Mg₂SeTe (1 1 0) in P4/mmm (11.4 Å thick) was studied in HSEsol, where its calculated band gap E_g equals 1.84 eV.
HfZr2NbS8 in C2/m was studied in r2SCAN (remark: doubtful: it includes the strain energy of another functional's geometry), where its formation energy equals -1.61 eV per atom.
Within N12, ScCoCuIn (1 1 0) in F-43m (4.4 Å thick) is found to have a work function Φ of 3.16 eV.
V₃Mo₃Al (0 0 1) in P-1 (11.4 Å thick) was studied in r2SCAN, where its electronic density of states near the Fermi level (within about 0.2 eV) equals 0.883 states/eV per atom.
Within SOGGA, the neutral P vacancy (site 2 of 4) in CdAl₄P₄Se in R3m (supercell size: 40 atoms, reference: pure elements) is found to have a formation energy of 3.77 eV.
La₂PtAs₂ (10-10) in P6₃/mmc (15.0 Å thick) was studied in GAM, where its work function Φ equals 3.03 eV.
Within r2SCAN, FeNiGe in P6₃/mmc (remark: not the ground state) is found to have an atomic volume of 12.1 Å³/atom.
The (11-20) surface of NiCuAl3 in R3m (6.9 Å film) was studied in HSE06, where its work function Φ equals 4.26 eV.
Mn4Al4SiGe3 in I4mm was studied in PET-OMat-S (machine-learned potential), where its atomic volume equals 14.6 Å³/atom.
Hf₂Nb₃TiC₆ (1 0 0) in C2/m (4.8 Å thick) was studied in vdW-DF-C09, where its electronic density of states near the Fermi level (within about 0.2 eV) equals 0.555 states/eV per atom.
Neutral interstitial Rb in glaserite-type Rb₃NaRu₂O₈ (supercell size: 28 atoms, reference: pure elements) was studied in LDA (remark: doubtful: it includes the strain energy of another functional's geometry), where its formation energy equals 0.82 eV.
Within PBEsol, Pt₂Te (10-10) in P6₃/mmc (13.5 Å thick) is found to have a work function Φ of 4.97 eV.
MgPb₃S₃Se in Cm was studied in r2SCAN, where its calculated band gap E_g equals 1.08 eV.
Ag substituting for Cu (site 2 of 5) in Y₂Cu₇Al in P-4m2 (1/28 substitution) was studied in r2SCAN, where its lattice parameter along the a axis equals 3.812 Å, its cell length c equals 11.05 Å, its average distance from the dopant site to its 8 nearest neighbors equals 2.637 Å and its relative change in volume per atom equals 0.912 %.
Within r²SCAN+D3(BJ)-ATM, a neutral Si-on-Ga antisite in CdGa2SiO6 in P-3m1 (40-atom cell, from the pure elements) (remark: doubtful) is found to have a formation energy of -1.17 eV.
Mn₂FeB₂ in P4/mbm was studied in r2SCAN, where its calculated band gap E_g equals 0.00 eV.